Simulation summary

crystal, space group, method, result
Ba3In9Bi2, Immm, r2SCAN, states at the Fermi level per eV per atom of its element (Ba 5d) 0.37; states at the Fermi level per eV per atom of its element (In 5s) 0.081; states at the Fermi level per eV per atom of its element (In 5p) 0.33; states at the Fermi level per eV per atom of its element (Bi 6s) 0.060; states at the Fermi level per eV per atom of its element (Bi 6p) 0.46
Ir2Ni, "C2/m, monoclinic", r2SCAN, states at the Fermi level per eV per atom of its element (Ni 3d) 1.38; states at the Fermi level per eV per atom of its element (Ir 5d) 1.07
Ba8Pd3Pt, "R-3m, rhombohedral", r2SCAN+rVV10, states at the Fermi level per eV per atom of its element (Ba 5d) 0.45; states at the Fermi level per eV per atom of its element (Pd 4d) 0.021; states at the Fermi level per eV per atom of its element (Pt 5d) 0.026
AlCu2Mg3, "Fd-3m, cubic", r2SCAN, states at the Fermi level per eV per atom of its element (Cu 3d) 0.070; states at the Fermi level per eV per atom of its element (Al 3p) 0.41